Computed values

- amorphous InGaZnO4 of low density (5.24 g/cm³), Zn atom (bonded to 4 O at 1.91 to 2.02 Å) (the lower in coupling of 2 such), defect-free, quenched sample 7: r²SCAN with semicore states (remark: such values missed their lab check; a learned potential made the glass) C_Q(⁶⁷Zn) -20.9 MHz